Simulation summary

[RPBE//rev-vdW-DF2] SiN* dissociation to N* and Si* on the Ru(10-15) surface (remark: not checked against measurements): reaction energy with each species adsorbed separately = -0.65 eV
[r²SCAN molecular dynamics] adsorbate-free monoclinic HfO2(-111), one impact of a neutral 25 eV Cl atom, incident along the normal, aimed at a point 0.1 Å from the highest Hf atom, on a line that passes 1.69 Å from O at the top and 0.10 Å from Hf 0.9 Å below the top, slab at 0 K, at the moment of the greatest force on the projectile (remark: one trajectory, not a mean): F_projectile = 83.0 eV/Å, internuclear distance between the projectile and the closest Hf atom = 1.51 Å, vertical distance of the projectile below the host's top atom (negative above it) = -0.56 Å, projectile KE = 0.27 eV